{"compound": "ZrAs2O6F2", "space_group": "P-3m1", "system": "+1.2% uniaxial strain along [0001]", "method": "GW (G₀W₀@HSE06)", "calculated band gap [eV]": 7.45}
{"compound": "Al1 In1 S2", "space_group": "Cm, No. 8", "system": "constrained to the InAlSe2 lattice", "method": "sX-LDA", "calculated band gap [eV]": 1.70}